* SiCl4 adsorbed on bare IrO2(110), coverage 0.83 per nm², intact: vdW-DF2 (remark: the same calculation in r2SCAN+rVV10 missed its lab check; the thin slab distorts; at best metastable, as a reacted form is lower in r2SCAN+rVV10) adsorption energy (negative if bound) -1.11 eV
* N + Cu system (two neutral atoms in free space), lowest electronic state found, positive if the Cu end is positive: scalar-relativistic r2SCAN dipole moment (1.5 Å apart) 2.86 D
* P + Ti system (two neutral atoms in free space), lowest electronic state found, relative to the separate atoms: scalar-relativistic ωB97M-V (remark: not checked against measurements) interaction energy (1 Å apart) 70.09 eV, interaction energy (1.1 Å apart) 43.71 eV, interaction energy (1.2 Å apart) 27.53 eV, interaction energy (1.3 Å apart) 17.46 eV, interaction energy (1.4 Å apart) 10.51 eV, interaction energy (1.5 Å apart) 5.658 eV
* amorphous mixed oxide of indium, gallium and zinc in the atomic proportions 1:1:4, O atom (bonded to 1 In and 3 Zn; 3.77 Å from the defect) at interstitial H (charge +1; as a hydroxyl; nearest metals Zn at 2.5 Å, In at 2.6 Å, Ga at 2.7 Å, In at 2.8 Å and Zn at 2.9 Å): r2SCAN (remark: such values missed their lab check; a learned potential made the glass) quadrupole coupling C_Q of ¹⁷O 3.95 MHz, field-gradient asymmetry η 0.23
* vacant O site near the boundary between non-crystalline HfO₂ and non-crystalline InGaZnO₄, 0.7 Å into the amorphous HfO2 from interface 2, total charge 0, reaction: the O vacancy + H2 → 2 H on its cations: HSE06 (remark: one path at one site in one model; not checked against measurements) energy of the transition state relative to the neutral site alone and H2 in the gas 1.09 eV, energy of the final state relative to the neutral site alone and H2 in the gas -0.15 eV
* aqueous cleavage of the Si-H bond of SiH-H on an edge of a ten-atom cage cut from silicon and capped with H, as on a (100) face (a cluster model of silicon) by HF, 3 further explicit waters, etchant at 1 mol/L, associative path: ωB97M-V/SMD//B3LYP-D4 (remark: this method missed its lab check) Gibbs energy of the reactant complex relative to the separated reactants (25 °C) 28.3 kJ/mol, Gibbs energy of the intermediate relative to the separated reactants (adduct, 25 °C) 79.4 kJ/mol, Gibbs energy of the second transition state relative to the separated reactants (Si-H breaks and H transfer, 25 °C) 79.8 kJ/mol, Gibbs energy of the product complex relative to the separated reactants (25 °C) -26.9 kJ/mol
* amorphous mixed oxide of indium, gallium and zinc in the atomic proportions 2:1:1, O atom (bonded to 4 In; 3.68 Å from the defect) at an O vacancy (charge 0; the missing O was bonded to 3 In and 1 Ga; nearest metals In at 1.8 Å, Ga at 1.9 Å, In at 2.6 Å, In at 3.4 Å and In at 3.6 Å): r2SCAN (remark: such values missed their lab check; a learned potential made the glass) quadrupole coupling C_Q of ¹⁷O -1.51 MHz, field-gradient asymmetry η 0.62
* Mn substituting for Al at the Σ3 (112)[1-10] symmetric tilt grain boundary in CsCl-type NiAl, substituting for Al 1.3 Å from the boundary plane, one solute atom per 0.80 nm²: r2SCAN (remark: not checked against measurements) segregation energy from a substitutional site in bulk NiAl (negative if bound) -0.15 eV